DFT results

| Formula | Symmetry | Case | Theory | Remark | Result |
|---|---|---|---|---|---|
| GdTaO4 | P2/c | Ti_Gd defect, site fraction 1/4 | r²SCAN | - | net spin magnetization integrated over the cell 22 μ_B; largest local magnetic moment (spin contribution) 6.751 μ_B |
| LiLa2FeO6 | R-3 | Br substituting for Li, 1 in 4 | mBEEF | not the ground state | net spin magnetization integrated over the cell 14 μ_B; largest local magnetic moment (spin contribution) 3.234 μ_B |
| Ga7N3As4 | R3 | neutral Ga vacancy (site 1 of 3), 42-atom cell | HSE | doubtful | net spin magnetization integrated over the cell 0.500 μ_B; largest local magnetic moment (spin contribution) 0.125 μ_B |
| Cs2InF5 | P4/mmm | neutral Vac_In defect, 32-site supercell | LDA | - | net spin magnetization integrated over the cell 3 μ_B; largest local magnetic moment (spin contribution) 0.460 μ_B |
| delafossite CuGaO2 | R-3m | Mo_Ga defect, dopant: Mo, 25% | AM05 | - | net spin magnetization integrated over the cell 3 μ_B; largest local magnetic moment (spin contribution) 2.341 μ_B |
| Ag3PSe4 | Pmn21 | Mn_Ag defect (site 2 of 2), site fraction 1/12 | r²SCAN | - | net spin magnetization integrated over the cell 4 μ_B; largest local magnetic moment (spin contribution) 4.124 μ_B |
| alpha-TeO2 | - | Ru_Te defect, site fraction 1/8 | r²SCAN | - | net spin magnetization integrated over the cell 2 μ_B |
| In3Ga3P4As2 | Pmm2 | neutral As vacancy (next to 2 Ga and 2 In), 24-atom cell | LDA | doubtful | net spin magnetization integrated over the cell 0.467 μ_B; largest local magnetic moment (spin contribution) 0.084 μ_B |